1. fluorinated monoclinic HfO2(-111), with 18.3 F per nm², F atom (bonded to W; F-W 1.82 Å) of intact adsorbed WF6, coverage 0.76 per nm²: r²SCAN on r²SCAN+rVV10 geometries (remark: the surface is metastable, as it has a lower form; a bond of the surface opens) Q_Bader of F (ground state) -0.55 e
2. clean Co(0001), F atom (bonded to C; one of 3 alike) of intact adsorbed CF3COOH, at a coverage of 1.19/nm²: r²SCAN on r²SCAN+rVV10 geometries Q_Bader of F (ground state) -0.67 e, Bader charge on F in the core-hole state, including the charge of the hole 0.04 e, Bader electrons gained by the adsorbate upon core-hole creation (overestimates the charge transfer) 0.45, spread of the F 1s initial-state shifts across like atoms (highest minus lowest) 0.14 eV